Simulation summary

| compound | space group | system | method | quadrupole coupling eQVzz/h of ⁶⁹Ga [MHz] | net spin on the atom (in its Voronoi cell) [electrons] |
|---|---|---|---|---|---|
| wurtzite GaN | P63mc | Ca on Ga's site next to a vacancy of N, charge +1, spin 1/2, about Cs symmetry, nucleus: Ga with 4 N at 1.92 to 1.99 Å, 5.31 Å from the atom with the most spin, mean of 2 alike | PBEsol on HSE06 geometries | 17.0 | 0.004 |